Crystal & Symmetry & System & Theory & Remark & Result \\
\hline
HfCuSn & P6$_3$mc & - & DFT (PBEsol) & - & ΔH$_f$ -0.33 eV atom⁻¹ \\
Pt$_2$Cu$_3$ & R$\bar{3}$m & on the lattice of Co2Cu3 & r2SCAN meta-GGA & - & density of states within about 0.2 eV of the Fermi energy 0.329 states/eV per atom \\
In$_2$Al$_4$As$_5$P & P3m1 & - & DFT (PBEsol) & - & compression modulus 68 GPa \\
C10H24Cu2N4O8 & P-1 & - & HSE06+D3(BJ) & not the ground state; doubtful & electron effective mass m* 5.44 m_0 \\